| compound | space group | system | functional | result |
|---|---|---|---|---|
| HfVO$_{4}$ | Pc | biaxially strained by +0.75% in the (010) plane | GGA-PBEsol | longest distance from Hf to its first shell of neighbours 2.261 Å; strain normal to the (010) plane -0.840 % |
| ordered Hf$_{0.5}$Zr$_{0.5}$O$_{2}$ | Pc | - | GGA-PBEsol | longest distance from Hf to its first shell of neighbours 2.221 Å |
| HfNb3N4 | Imm2 | - | r²SCAN | longest distance from Hf to its first shell of neighbours 2.241 Å |
| MgHfSi$_{2}$O$_{7}$ | C2 | under uniaxial strain of -1.5% in the [010] direction | GGA-PBE | longest distance from Hf to its first shell of neighbours 2.142 Å; mean transverse strain 0.450 % |